crystal; space group; method; σ_abs/V for a small spherical nanoparticle in water at λ = 400–700 nm [μm²/μm³]; σ_abs/V for a small spherical nanoparticle in water at λ = 700–1350 nm [μm²/μm³]
MgPd2In; #123; DFT (r2SCAN); 37; 2.4
Ti2SiN; #194; DFT (r2SCAN); 14; 5.8
La2Pd12Si7; #147; DFT (r2SCAN); 19; 5.4
Hf3GeP2; Immm; DFT (r2SCAN); 14; 9.4
SrPdO2; #67; DFT (r2SCAN); 12; 11
ScHfP2; I41/amd; DFT (r2SCAN); 14; 14
Lu4B3C4; #2; DFT (r2SCAN); 15; 12
Ca2Ir3Ga5; Ibam; DFT (r2SCAN); 17; 7.0
BaPd2InGa; #129; DFT (r2SCAN); 33; 4.6
MgNi2Bi4; #63; r2SCAN+rVV10; 14; 5.7
CaLaPdGa; #38; DFT (r2SCAN); 28; 6.1
Sn5Sb4Te; #71; r2SCAN+rVV10; 6.9; 2.4
Sc6Ir5Ag; Immm; DFT (r2SCAN); 23; 4.3
Ca2LaScSe4; #10; r2SCAN+rVV10; 9.2; 26
Mg6Cu6Zn; #191; DFT (r2SCAN); 11; 2.3
Sc3ZnO; #12; DFT (r2SCAN); 24; 6.4